r²SCAN run on Cr₂O₇Rb₂ (No. 15) finished: specific heat at constant volume at 298 K = 0.532 kJ/(kg K)
r²SCAN run on Lu2ZnO4 (C2/m) finished: specific heat at constant volume at 298 K = 0.294 kJ/(kg K)
r²SCAN+U run on Cr(SO4)F (P-1) finished: specific heat at constant volume at 298 K = 0.677 kJ/(kg K)
r²SCAN+rVV10 run on LaNaPb₂S₄ (No. 139) finished: specific heat at constant volume at 298 K = 0.271 kJ/(kg K)
r²SCAN run on rock-salt OSr finished: specific heat at constant volume at 298 K = 0.432 kJ/(kg K)
r²SCAN+U run on F₈MnY₂ (No. 12) finished: specific heat at constant volume at 298 K = 0.613 kJ/(kg K)
r²SCAN+U+rVV10 run on Br₃FeK (No. 62) finished: specific heat at constant volume at 298 K = 0.362 kJ/(kg K)
r²SCAN run on trigonal F₆Li₂Zr finished: specific heat at constant volume at 298 K = 0.847 kJ/(kg K)
r²SCAN+rVV10 run on As₃In₅Se₃ (No. 25) finished: specific heat at constant volume at 298 K = 0.253 kJ/(kg K)
r²SCAN run on BiMg₂O₆Y (No. 146) finished: specific heat at constant volume at 298 K = 0.438 kJ/(kg K)
r²SCAN run on As₂Ca₂Mg₂O (No. 139) finished: specific heat at constant volume at 298 K = 0.533 kJ/(kg K)
r²SCAN run on ZnGeN2 (I-42d) finished: specific heat at constant volume at 298 K = 0.424 kJ/(kg K)
r²SCAN+rVV10 run on As₂Mg₂Sr (No. 164) finished: specific heat at constant volume at 298 K = 0.406 kJ/(kg K)
r²SCAN+rVV10 run on IrBr3 (C2/m) finished: specific heat at constant volume at 298 K = 0.220 kJ/(kg K)
r²SCAN run on Al₂MgO₄ spinel (No. 227) finished: specific heat at constant volume at 298 K = 0.805 kJ/(kg K)
r²SCAN+U run on BaBi₃Fe₃O₁₂Ti (No. 146) finished: specific heat at constant volume at 298 K = 0.347 kJ/(kg K)
r²SCAN+rVV10 run on Ba₃S₄Sr (No. 65) finished: specific heat at constant volume at 298 K = 0.304 kJ/(kg K)
r²SCAN+rVV10 run on ILi (No. 186) finished: specific heat at constant volume at 298 K = 0.344 kJ/(kg K)
r²SCAN run on Hf2Ru3Sb2 (R3m) finished: specific heat at constant volume at 298 K = 0.183 kJ/(kg K)
r²SCAN run on CaHgO₂ (No. 166) finished: specific heat at constant volume at 298 K = 0.305 kJ/(kg K)
r²SCAN+rVV10 run on NiP₂S₆ (No. 5) finished: specific heat at constant volume at 298 K = 0.602 kJ/(kg K)
r²SCAN+rVV10 run on Br₂CY₂ (No. 166) finished: specific heat at constant volume at 298 K = 0.325 kJ/(kg K)
r²SCAN+rVV10 run on Sr3CaSe4 (Cmmm) finished: specific heat at constant volume at 298 K = 0.312 kJ/(kg K)
r²SCAN run on CaF₆Ir (No. 148) finished: specific heat at constant volume at 298 K = 0.488 kJ/(kg K)